DFT results

DFT-r2SCAN gives the (0 0 1) surface plane of cubic PoSe3 [No. 229] (14.7 Å thick layer) (remark: doubtful: the k-mesh, or the interpolation on it, may be too coarse) an electron work function of 5.15 eV.
DFT-r2SCAN predicts that the (1 0 0) surface plane of tetragonal TaSiP [No. 129] (8.5 Å thick layer) has an electron work function of 4.71 eV.
DFT-r2SCAN predicts that the (100) surface of Y5AuSe4 [I4/m] (13.6 Å film) has an electron work function of 2.76 eV.
HSEsol gives the (110) surface of Sc3Pd2Zn [P4/mmm] (4.7 Å film) an electron work function of 3.50 eV.
DFT-PBEsol gives the (0 1 0) surface plane of orthorhombic silver cobalt fluoride (AgCoF4) [No. 65] (10.9 Å thick layer) (remark: not the ground state) an electron work function of 6.81 eV.
r²SCAN+SOC gives the (110) surface of Nb2MoZn [P4/mmm] (11.5 Å film) an electron work function of 4.70 eV.
DFT-HSE06 gives the (001) surface of Ta3W2Mo2 [P-1] (11.9 Å film) an electron work function of 4.41 eV.
DFT-HSE06 predicts that the (1 1 0) surface plane of cubic Ir-Ni-Cu-Al compound IrNiCuAl [No. 216] (8.2 Å thick layer) has an electron work function of 4.87 eV.
vdW-DF2 predicts that the (110) surface of W2Pt3Pd [Pmm2] (6.8 Å film) has an electron work function of 5.17 eV.
BEEF-vdW gives the (10-10) surface plane of trigonal La-Pd-Zn compound La2Pd6Zn [No. 164] (9.9 Å thick layer) (remark: doubtful) an electron work function of 3.51 eV.
DFT-r2SCAN predicts that the (100) surface of SrMnPdAs2 [I-4m2] (4.2 Å film) has an electron work function of 4.49 eV.
DFT-HSE06 predicts that the (1 0 1) surface plane of tetragonal Mg-Pt-Au compound Mg3PtAu2 [No. 123] (12.1 Å thick layer) has an electron work function of 3.72 eV.
DFT-r2SCAN gives the (10-10) surface of ScPd2Sn [P63/mmc] (11.6 Å film) an electron work function of 3.79 eV.
DFT-PBEsol gives the (1 1 0) surface plane of tetragonal Ca-Au-Ga compound Ca2AuGa [No. 123] (5.0 Å thick layer) an electron work function of 2.98 eV.
DFT-HSE06 gives a (001) slab of Ta-Nb compound TaNb11 (with a thickness of about 15 Å) an electron work function of 3.53 eV.
DFT-r2SCAN predicts that the (0 0 1) surface plane of monoclinic AuAsTe [No. 12] (13.1 Å thick layer) has an electron work function of 4.62 eV.
r²SCAN+rVV10 gives the (001) surface of Co3PdNi [Cmcm] (8.1 Å film) an electron work function of 4.90 eV.
DFT-r2SCAN gives the (11-20) surface of Ca4PdAu2Ag [R-3m] (5.0 Å film) an electron work function of 2.53 eV.
DFT-HSE06 gives the (0 1 0) surface plane of monoclinic yttrium hafnium nitride (Y2Hf2N3) [No. 12] (6.7 Å thick layer) an electron work function of 2.94 eV.
DFT (LDA) gives a (0001) slab of In-Sn compound InSn3 (roughly 11 Å in thickness, outermost In sites occupied by Ga) an electron work function of 4.26 eV.
r²SCAN+SOC gives the (001) surface of YCu4P2 [P42/mnm] (5.6 Å film) an electron work function of 4.16 eV.
r²SCAN+D3(BJ) gives the (10-10) surface of Zr2Ga [P63/mmc] (16.7 Å film) an electron work function of 3.69 eV.
DFT-PBEsol predicts that a (110) film of Zr3Te (about 10 Å thick, with Se for the outermost Te) has an electron work function of 3.76 eV.
DFT-PBEsol predicts that the (100) surface of ScCoNiGe2 [I-4m2] (5.7 Å film) has an electron work function of 4.18 eV.